Calculated properties

Compound & Symmetry & Functional & Result \\
\hline
BaMgIrIn2 & P4/mmm & r2SCAN meta-GGA & mean Bader charge on barium atoms 1.07 e; mean Bader charge on magnesium atoms 1.36 e; mean Bader charge on iridium atoms -2.36 e; mean Bader charge on indium atoms -0.04 e \\
Tl₂BaWF₈ & P1̄, No. 2 & r2SCAN+U & average volume of thallium atoms by Bader partitioning 30.5 Å^3; average volume of barium atoms by Bader partitioning 25.4 Å^3; average volume of tungsten atoms by Bader partitioning 11.5 Å^3; average volume of fluorine atoms by Bader partitioning 15.4 Å^3 \\